DFT results

* wurtzite GaN [P63mc], fluorine on the nitrogen site (F_N), spin-polarized, total moment 1 μB at charge state +1 and 0 μB at charge state 0: r2SCAN meta-GGA (remark: one charge is never the lowest (negative U); such values missed their lab check) relaxation energy (charge +1, from the geometry of charge 0) 1.18 eV, Huang Rhys factor (charge +1, from the geometry of charge 0) 62, effective phonon energy (charge +1, along the +1/0 configuration coordinate) 17 meV, relaxation energy (charge 0, from the geometry of charge +1) 0.82 eV, Huang Rhys factor (charge 0, from the geometry of charge +1) 31, effective phonon energy (charge 0, along the +1/0 configuration coordinate) 23 meV
* α-quartz SiO2 [P3221], gold at an interstitial site (Au_i), net magnetization 1 μB (q = 0), 0 μB (q = -1), metastable geometry for q = 0: r2SCAN meta-GGA (remark: one charge is never the lowest (negative U); such values missed their lab check) relaxation energy (charge 0, from the geometry of charge -1) 0.85 eV, Huang Rhys factor (charge 0, from the geometry of charge -1) 24, effective phonon energy (charge 0, along the 0/-1 configuration coordinate) 25 meV, relaxation energy (charge -1, from the geometry of charge 0) 0.97 eV, Huang Rhys factor (charge -1, from the geometry of charge 0) 27, effective phonon energy (charge -1, along the 0/-1 configuration coordinate) 26 meV
* m-HfO2, selenium on the oxygen site (Se_O), O site type: 3 × Hf at mean 2.08 Å, spin polarization 0 μB at q = 0 and 1 μB at q = -1: HSE06 hybrid DFT (remark: such values missed their lab check) relaxation energy (charge 0, from the geometry of charge -1) 0.90 eV, Huang Rhys factor (charge 0, from the geometry of charge -1) 23, effective phonon energy (charge 0, along the 0/-1 configuration coordinate) 31 meV, effective phonon energy (charge -1, along the 0/-1 configuration coordinate) 27 meV
* β-Si3N4, antimony on the silicon site (Sb_Si), spin-polarized, total moment 0 μB at charge state +1 and 1 μB at charge state 0: r2SCAN meta-GGA (remark: one charge is never the lowest (negative U); such values missed their lab check) relaxation energy (charge +1, from the geometry of charge 0) 1.24 eV, Huang Rhys factor (charge +1, from the geometry of charge 0) 28, effective phonon energy (charge +1, along the +1/0 configuration coordinate) 40 meV, relaxation energy (charge 0, from the geometry of charge +1) 1.14 eV, Huang Rhys factor (charge 0, from the geometry of charge +1) 25, effective phonon energy (charge 0, along the +1/0 configuration coordinate) 39 meV